Ta2Se (P4/nmm), -2.4% uniaxial strain along [110], other dimensions held | HSE06+D3(BJ) (remark: without LO-TO splitting) | highest-frequency Γ mode without LO–TO splitting: 245 cm⁻¹